ScPtPdIn (space group F-43m), -1.2% biaxial strain in the (111) plane; r2SCAN meta-GGA; average volume per atom 17.2 Å3/atom